First-principles data

We ran r²SCAN+rVV10 on Nb₄P₃N (P6₃/mmc, hexagonal) and found that its mass density is 6.89 g/cm³, its energy relative to competing phases is 112 meV/atom, its E_coh per atom is 6.40 eV per atom and its density of states at the Fermi energy is 0.31 per eV per atom.
When YFe₅ (F-43m, cubic) is calculated with r2SCAN, the mass density is 7.06 g/cm³, the energy relative to competing phases is 107 meV/atom, the E_coh per atom is 4.48 eV per atom and the density of states at the Fermi energy is 1.13 per eV per atom.